DFT results

Formula & Space group & System & Functional & D(E) averaged from about 0.4 eV below to about 0.4 eV above E$_{F}$ [states/eV per atom] \\
\hline
PtBaSb & P-6m2 & indium at the antimony position ($\mathrm{In_{Sb}}$), 1 in 8 & DFT-PBEsol & 0.615 \\
A15 Nb3Al & Pm-3n & - & DFT-PBEsol & 1.279 \\
Mg5Hg3 & P63/mcm & neutral Hg-on-Mg antisite (5-fold site), 32-atom cell & DFT-PBE & 0.321 \\
Ti$_{3}$SeS$_{2}$ & Cm & - & DFT-PBEsol & 0.327 \\